Computed values

Compound	Space group	Case	Theory	Remark	Result
amorphous InGaZnO4 of low density (4.75 g/cm³)	-	O atom (neighbours Ga at 1.82 Å (which has 3 O), Zn at 1.94 Å (4 O), In at 2.07 Å (5 O); 2.84 Å from the defect) at an O vacancy (charge 0; the missing O was bonded to 2 In and 1 Ga; nearest metals In at 1.7 Å, Ga at 1.7 Å, In at 1.8 Å, Zn at 3.4 Å and In at 3.8 Å)	r2SCAN ΔSCF	not checked against measurements; a learned potential made the glass	core-level O 1s binding-energy shift (relative to its element's mean in the defect-free film) 0.04 eV
o-HfO₂(100) on a-Al₂O₃	-	O atom (bonded to 2 Al at 1.92 to 1.96 Å and 2 Hf at 2.03 to 2.75 Å; 0.1 Å into the orthorhombic HfO2 from the interface) in a stack	HSE06 ΔSCF	atoms' shifts narrowly missed their lab check; one small model of the interface	core-level O 1s binding-energy shift (relative to the mean line inside the orthorhombic HfO2) 0.09 eV
monoclinic HfO₂(010) slab contacted on both sides by TiN(001), with a surplus of 3.7 O atoms nm⁻²	-	O atom (bonded to 1 Ti at 1.97 Å and 3 Hf at 2.10 to 2.82 Å; 3.1 Å from the defect's centre; 2.1 Å into the monoclinic HfO2(010) from the electrode's outer plane) at an N vacancy (in the electrode's outer plane) in a stack	r2SCAN ΔSCF	atoms' shifts narrowly missed their lab check; one small model of the interface	core-level O 1s binding-energy shift (relative to the same atom without the defect) 0.18 eV
a-HfO₂/a-SiO₂ stack	-	O atom (bonded to 1 Si at 1.64 Å and 2 Hf at 2.19 to 2.22 Å; 4.5 Å from the defect's centre; 0.9 Å into the amorphous HfO2 from the interface) at an O vacancy (charge 0; 3.1 Å into the amorphous SiO2 from the interface) in a stack	PBEsol ΔSCF on HSE06 geometries	atoms' shifts narrowly missed their lab check; one small model of the interface	core-level O 1s binding-energy shift (relative to the mean line inside the amorphous HfO2 without the defect) 0.83 eV; initial-state part of the O 1s shift (relative to the mean line inside the amorphous HfO2 without the defect) 0.29 eV; final-state (screening) part of the O 1s shift (relative to the mean line inside the amorphous HfO2 without the defect) 0.54 eV
alpha-quartz SiO2	P3221	interstitial B, charge -1, atom: O with 1 B at 1.31 Å and 1 Si at 1.78 Å, part of the defect	HSE06 ΔSCF on r2SCAN geometries	such values missed their lab check	core-level O 1s binding-energy shift (relative to the perfect crystal) -2.39 eV
bixbyite In₂O₃	-	(V_In–V_O) defect complex, charge -1, on the In site with 6 O at 2.13 to 2.23 Å, atom: O with 3 In at 2.05 to 2.10 Å, 2.5 Å from the defect	HSE06 ΔSCF on r2SCAN geometries	such values missed their lab check	core-level O 1s binding-energy shift (relative to the perfect crystal) -1.29 eV
p(2×2) asymmetric-dimer reconstruction of clean Si(100)	-	O atom (in C5MoO5; bonded to C; O-C 1.15 Å; one of 3 alike) of reacted Mo(CO)6 (split into C5MoO5 (on Si) and CO (on Si)), θ = 0.85 nm⁻²	r2SCAN ΔSCF on r2SCAN+rVV10 geometries	not checked against measurements; other products may be lower	core-level O 1s binding-energy shift (relative to O bonded to C in gaseous hexacarbonylmolybdenum) -1.46 eV; initial-state part of the O 1s shift (relative to O bonded to C in gaseous hexacarbonylmolybdenum) 0.14 eV; final-state (screening) part of the O 1s shift (relative to O bonded to C in gaseous hexacarbonylmolybdenum) -1.60 eV
uncovered, distorted (100) face of TaN in its cubic phase	-	O atom (in C5H7O; bonded to C, and to Ta of the surface) of reacted acetylacetone (enol) (split into C5H7O (on Ta) and OH (on Ta)), θ = 0.65 nm⁻²	RPBE ΔSCF on r2SCAN+rVV10 geometries	not checked against measurements; the thin slab distorts; the surface is metastable, as it has a lower form; the slab is probably too thin, so it may be 0.4 eV off; other products may be lower	core-level O 1s binding-energy shift (relative to O bonded to C in gaseous Hacac, after adding the adsorbate-free surface's work function) -2.47 eV
HfO₂/SiO₂/(001) Si heterostructure	-	O atom (bonded to 2 Si at 1.61 to 1.64 Å with an angle of 125°; 2.4 Å into the amorphous SiO2 from the SiO2/HfO2 interface nearest the channel's lower face) in a stack	HSE06 ΔSCF	atoms' shifts narrowly missed their lab check; one small model of the interface	core-level O 1s binding-energy shift (relative to the mean line inside the amorphous SiO2 on the channel's upper face) -0.23 eV
hydroxylated hexagonal La₂O₃(0001) surface at a coverage of 10.0 OH nm⁻²	-	O atom (in CH3O3S; bonded to S, and to La of the surface; accepting an H bond from O) of the adsorbed product of the step OH* + MeSO3H → O3SMe* + H2O, θ = 0.83 nm⁻²	HSE06 ΔSCF on r2SCAN+rVV10 geometries	its lab check passed, but had no case like this; one of several forms of this termination; the surface is metastable, as it has a lower form; the substrate's O line converged slowly; the product may have lower forms; a little less sure, as it converged slowly	core-level O 1s binding-energy shift (relative to the substrate's own line) 4.13 eV
SiO2 on Si(110)	-	O atom (bonded to 2 Si at 1.62 to 1.64 Å with an angle of 127°; 2.3 Å from the defect's centre; 2.3 Å into the amorphous SiO2 from the interface) at an O vacancy (charge 0; 0.6 Å into the amorphous SiO2 from the interface) in a stack	PBEsol ΔSCF on HSE06 geometries	atoms' shifts narrowly missed their lab check; one small model of the interface	core-level O 1s binding-energy shift (relative to the mean line inside the amorphous SiO2 without the defect) -0.54 eV; initial-state part of the O 1s shift (relative to the mean line inside the amorphous SiO2 without the defect) 0.06 eV; final-state (screening) part of the O 1s shift (relative to the mean line inside the amorphous SiO2 without the defect) -0.60 eV
tetragonal SrTiO₃	I4/mcm	point defect V_Ti, charge -4, atom: O with 1 Ti at 1.78 Å and 4 Sr at 2.58 to 2.66 Å, 2.1 Å from the defect	PBEsol ΔSCF on r2SCAN geometries	such values missed their lab check	core-level O 1s binding-energy shift (relative to the same site in the perfect crystal) -0.47 eV; core-level O 1s binding-energy shift (relative to the mean over O's sites in the perfect crystal) -0.46 eV